clean (110) surface of tantalum, Al atom (in C5H12AlO; bonded to O and 2 C, and to 2 Ta of the surface) of reacted AlMe2(OiPr) (split into C5H12AlO (on Ta) and H (on Ta)), coverage = 0.81/nm2
functional: r2SCAN ΔSCF on r2SCAN+rVV10 geometries
remark: its lab check passed, but had no case like this; its calibration, in a metal, may not carry over; other products may be lower
binding energy of the Al 2p3/2 photoemission line (zero at the Fermi level, calibrated using one measured line): 72.86 eV

wurtzite AlN in P63mc, Ti on Al's site next to Y on Al's site, charge 0, spin 1/2, about Cs symmetry, nucleus: Al with 4 N at 1.87 to 1.90 Å, 3.17 Å from the atom with the most spin, mean of 2 alike
functional: PBEsol on HSE06 geometries
²⁷Al nuclear quadrupole coupling constant (NQCC): 1.79 MHz
integrated spin magnetization in the atom's Voronoi volume: 0.006 electrons